MgCdTe2 (P4/mmm), 1/1 SL by DFT-PBEsol (remark: doubtful: two programs disagree under PBEsol) => extinction coefficient k at 193 nm 2.381